compound & symmetry & theory & result \\
\hline
MgIrPdSn & F-43m & r²SCAN & ε′(633 nm) -3.2; imaginary part of the dielectric function at 633 nm 8.9 \\
Co7Sn8 & P2/m & r²SCAN & net magnetization 0.28 T; electron spin polarisation at εF -6 % \\
K2ZrF6 & C2/c & HSE06 & calculated lowest direct bandgap 8.03 eV; bandgap calculated with spin–orbit coupling (SOC) 8.00 eV \\
LiAgPdCl6 & P42nm & r²SCAN shifted to the HSE06 gap & calculated absorption edge offset above Eg 0.03 eV; threshold energy for direct absorption of 10 per micrometer 1.16 eV; α at 589 nm (direct transitions only) 47 per μm; limiting efficiency of a 0.5-micrometre-thick solar cell based on the direct absorption spectrum 32.4 % \\